{"compound": "zinc blende AlN with As on 2.08% of the anion sites", "system": "stress-free, Al48N47As cell", "method": "HSE06 on r2SCAN+rVV10 geometries", "remark": "this method missed its lab check", "calculated band gap (counting any defect levels) [eV]": 3.20}
{"compound": "Sr-substituted polar orthorhombic Hf₀.₅Zr₀.₅O₂ with Sr on 3.12% of cation sites and 1.56% of the O sites vacant to compensate it", "system": "Zr₁₆Hf₁₅SrO₆₃ SQS supercell, one configuration, matched to the polar phase's (111) plane at +1% biaxial strain, own lowest-energy orientation", "method": "DFT (PBEsol)", "remark": "not checked against measurements", "calculated band gap (counting any defect levels) [eV]": 3.58}
{"compound": "Ba₅Hf₄O₁₃", "space_group": "No. 139", "method": "HSE06 on r2SCAN+rVV10 geometries", "calculated band gap [eV]": 5.19}
{"compound": "Er-substituted polar orthorhombic ZrO₂ with Er on 6.25% of cation sites and 1.56% of the O sites vacant to compensate it", "system": "(111)-oriented film at -2% epitaxial strain, biaxial, one Zr₃₀Er₂O₆₃ special quasirandom structure, uniform switching through the Pbcm phase, oxygen ions passing through the cation planes", "method": "HSE06 on r2SCAN+rVV10 geometries", "remark": "4f levels left out", "calculated band gap (at the transition state) [eV]": 4.57}
{"compound": "rutile TiO2 with 4 P for Ti and 1 Ti vacancy in 16 formula units", "system": "lowest arrangement found, stress-free, space group P1", "method": "HSE06 on r2SCAN+rVV10 geometries", "remark": "not checked against measurements; the rutile cell can't hold a distortion that may lower it", "calculated band gap [eV]": 3.92}
{"compound": "α-In₂Se₃-structured AlGaSeTe₂ monolayer ordered Te-Al-Se-Ga-Te from its bottom face", "system": "reversed polarity (4-fold metal at top), cell clamped to the polar one (4-fold metal at bottom)", "method": "HSE06 on r2SCAN+rVV10 geometries", "remark": "not checked against measurements; the polar form is unstable", "calculated band gap [eV]": 1.40}
{"compound": "calcium- and hafnium-codoped wurtzite Al₀.₆₇Sc₀.₃₃N, with 4.17% and 4.17% of cation sites occupied, respectively", "system": "σ = 0, single SQS configuration, Al₂₈Sc₁₆Hf₂Ca₂N₄₈", "method": "HSE06 on r2SCAN+rVV10 geometries", "remark": "this method missed its lab check", "calculated band gap (counting any defect levels) [eV]": 4.16}
{"compound": "wurtzite GaN with Sr on 25% of the cation sites and Ti on 25% of the cation sites", "system": "stress-free, one quasi-random Ga24Sr12Ti12N48 cell", "method": "HSE06 on r2SCAN+rVV10 geometries", "remark": "this method missed its lab check", "calculated band gap (counting any defect levels) [eV]": 2.50}
{"compound": "La-substituted polar orthorhombic HfO₂ with La on 6.25% of cation sites and 1.56% of the O sites vacant to compensate it", "system": "(111)-oriented film at -1% epitaxial strain, biaxial, one Hf₃₀La₂O₆₃ special quasirandom structure, uniform switching through the Pbcm phase, oxygen ions passing through the cation planes", "method": "HSE06 on r2SCAN+rVV10 geometries", "calculated band gap (at the transition state) [eV]": 4.97}
{"compound": "GaN:In (16.7 cat%), layered hexagonal structure with the layers fixed flat", "system": "film constrained in plane to the (0001) net of the wurtzite phase, equibiaxial strain +1%, alloy modeled by one Ga₄₀In₈N₄₈ SQS", "method": "HSE06 on r2SCAN+rVV10 geometries", "remark": "this method missed its lab check", "calculated band gap (counting any defect levels) [eV]": 2.65}
{"compound": "rock salt Al0.75Sc0.25N with As on 2.08% of the anion sites", "system": "σ = 0, single SQS configuration, Al₃₆Sc₁₂N₄₇As", "method": "HSE06 on r2SCAN+rVV10 geometries", "remark": "this method missed its lab check", "calculated band gap (counting any defect levels) [eV]": 2.62}
{"compound": "zinc- and silicon-codoped wurtzite Al₀.₆₇Sc₀.₃₃N, with 4.17% and 4.17% of cation sites occupied, respectively", "system": "zero stress, single Al₂₈Sc₁₆Si₂Zn₂N₄₈ SQS, lowest-energy unconstrained switching path found, 48 f.u. reversed", "method": "HSE06 on r2SCAN+rVV10 geometries", "calculated band gap (at the transition state) [eV]": 4.00}
{"compound": "(Mg, Zr) co-doped layered hexagonal GaN with 16.7% Mg and 16.7% Zr on the cation sites, layers held flat", "system": "film constrained in plane to the (0001) net of the wurtzite phase, equibiaxial strain -2%, alloy modeled by one Ga₃₂Mg₈Zr₈N₄₈ SQS", "method": "DFT (LDA)", "remark": "the same calculation in HSE06 missed its lab check", "calculated band gap (counting any defect levels) [eV]": 1.66}
{"compound": "monoclinic (P21/c) Hf0.5Zr0.5O2 with Pr on 18.8% of the cation sites and compensating vacancies on 4.69% of the O sites", "system": "stress-free, one quasi-random Hf13Zr13Pr6O61 cell", "method": "r2SCAN+rVV10", "remark": "not checked against measurements; the monoclinic phase is strongly distorted; 4f levels left out", "calculated band gap (counting any defect levels) [eV]": 4.08}
{"compound": "layered h-Al₀.₇₅Sc₀.₂₅N (constrained flat) doped with 2.08 cat.% Be and with O on 2.08% of the anion sites", "system": "σ = 0, single SQS configuration, Al₃₅Sc₁₂BeN₄₇O", "method": "HSE06 on r2SCAN+rVV10 geometries", "remark": "this method missed its lab check", "calculated band gap (counting any defect levels) [eV]": 3.11}
{"compound": "an NbOI2-type monolayer of TaOClI (Cl above, I below)", "system": "relaxed from a polar start", "method": "DFT (PBEsol)", "remark": "not checked against measurements; it has no polar well", "calculated band gap [eV]": 0.81}
{"compound": "Sc,H-codoped polar orthorhombic Hf₀.₅Zr₀.₅O₂ (Pca2₁) with Sc on 6.25% of cation sites and H on 3.12% of anion sites", "system": "σ = 0, single SQS configuration, Hf₁₅Zr₁₅Sc₂O₆₂H₂", "method": "hybrid DFT (HSE06)", "remark": "not checked against measurements", "calculated band gap (counting any defect levels) [eV]": 5.61}
{"compound": "zinc blende GaN co-doped with 8.33% Mg and 4.17% Ta on the cation sites", "system": "σ = 0, single SQS configuration, Ga₄₂Mg₄Ta₂N₄₈", "method": "HSE06 on r2SCAN+rVV10 geometries", "remark": "this method missed its lab check", "calculated band gap (counting any defect levels) [eV]": 2.54}
{"compound": "tetragonal (P42/nmc) Hf0.75Zr0.25O2 with Ge on 3.12% of the cation sites", "system": "stress-free, one quasi-random Hf23Zr8GeO64 cell", "method": "HSE06 on r2SCAN+rVV10 geometries", "remark": "not checked against measurements", "calculated band gap (counting any defect levels) [eV]": 6.08}
{"compound": "monolayer CuSbP₂Se₆ with a CuInP₂S₆-type structure", "system": "polar-start relaxation, P pointing up", "method": "PBEsol with spin-orbit coupling", "remark": "not checked against measurements; another form is lower than the polar one", "calculated band gap [eV]": 1.01}
{"compound": "polar orthorhombic (Pca21) HfO2 with La on 3.12% of the cation sites and V on 3.12% of the cation sites", "system": "stress-free, one quasi-random Hf30LaVO64 cell", "method": "HSE06 on r2SCAN+rVV10 geometries", "remark": "not checked against measurements", "calculated band gap (counting any defect levels) [eV]": 3.03}
{"compound": "cation-deficient wurtzite AlN with 2.08% of cation sites vacant to compensate Zr on 6.25% of cation sites", "system": "uniform switching path through layered-hexagonal, (0001) film, ε_biax = +3%, one quasirandom Al₄₄Zr₃N₄₈ cell", "method": "HSE06 on r2SCAN+rVV10 geometries", "calculated band gap (at the transition state) [eV]": 3.79}
{"compound": "rs-GaN with 37.5 cation% Zn and 12.5 cation% Mo", "system": "σ = 0, single SQS configuration, Ga₂₄Zn₁₈Mo₆N₄₈", "method": "r2SCAN+rVV10", "remark": "the same calculation in HSE06 missed its lab check", "calculated band gap (counting any defect levels) [eV]": 0.98}
{"compound": "bilayer of GaSe-type Ga2SeTe (Te-Ga-Ga-Se from the bottom) on ZrSe2 in AbC AbbA stacking", "system": "stacking listed bottom to top, anions in uppercase, layers strained to a common in-plane lattice constant", "method": "HSE06 on r2SCAN+rVV10 geometries", "remark": "not checked against measurements", "calculated band gap [eV]": 0.47}
{"compound": "Ba-W co-doped Pbcn Hf₀.₅Zr₀.₅O₂ (3.12 cat.% Ba, 3.12 cat.% W)", "system": "σ = 0, single SQS configuration, Hf₁₅Zr₁₅BaWO₆₄", "method": "HSE06 on r2SCAN+rVV10 geometries", "remark": "not checked against measurements", "calculated band gap (counting any defect levels) [eV]": 4.43}
{"compound": "Al-substituted m-phase ZrO₂ (P21/c) with an Al cation fraction of 12.5% and a compensating O-vacancy fraction of 3.12%", "system": "Zr₂₈Al₄O₆₂ SQS supercell, one configuration, matched to the polar phase's (001) plane at 0% biaxial strain, own lowest-energy orientation", "method": "DFT (PBEsol)", "remark": "not checked against measurements", "calculated band gap (counting any defect levels) [eV]": 3.66}
{"compound": "Ho-substituted m-phase ZrO₂ (P21/c) with a Ho cation fraction of 12.5% and a compensating O-vacancy fraction of 3.12%", "system": "σ = 0, single SQS configuration, Zr₂₈Ho₄O₆₂", "method": "HSE06 on r2SCAN+rVV10 geometries", "remark": "not checked against measurements; 4f levels left out", "calculated band gap (counting any defect levels) [eV]": 5.06}
{"compound": "bilayer of boron phosphide on MoSSe (Se-Mo-S from the bottom) in AbA Cb stacking", "system": "stacking listed bottom to top, anions in uppercase, layers strained to a common in-plane lattice constant", "method": "r2SCAN+rVV10", "remark": "not checked against measurements", "calculated band gap [eV]": 1.12}
{"compound": "perovskite BaZrO₃ with 1 Ga_Zr and 1 Ta_Zr substitutions in 8 formula units", "system": "most stable ordering identified (P4/m), optimized at zero stress", "method": "DD-PBE0 on r2SCAN+rVV10 geometries", "remark": "not checked against measurements; its symmetry isn't settled", "calculated band gap [eV]": 4.69}
{"compound": "zinc- and hafnium-codoped wurtzite AlN, with 16.7% and 16.7% of cation sites occupied, respectively", "system": "(0001) film, in-plane biaxial strain +1%, a single quasi-random Al₃₂Zn₈Hf₈N₄₈ configuration, best (lowest) unconstrained path found for reversing P in 48 f.u.", "method": "HSE06 on r2SCAN+rVV10 geometries", "calculated band gap (at the transition state) [eV]": 3.02}
{"compound": "Sr/W co-doped tetragonal ZrO₂ (P42/nmc) with 3.12% Sr and 3.12% W on the cation sites", "system": "σ = 0, single SQS configuration, Zr₃₀SrWO₆₄", "method": "HSE06 on r2SCAN+rVV10 geometries", "remark": "not checked against measurements", "calculated band gap (counting any defect levels) [eV]": 4.39}
{"compound": "(Zn, Zr) co-doped layered hexagonal AlN with 8.33% Zn and 8.33% Zr on the cation sites, layers held flat", "system": "film constrained in plane to the (0001) net of the wurtzite phase, equibiaxial strain -2%, alloy modeled by one Al₄₀Zn₄Zr₄N₄₈ SQS", "method": "DFT (LDA)", "remark": "the same calculation in HSE06 missed its lab check", "calculated band gap (counting any defect levels) [eV]": 1.77}